Computed values

| Crystal | Space group | Functional | Computed electronic band gap [eV] |
|---|---|---|---|
| CsRbPtC2 | P-3m1 | HSE06 | 1.87 |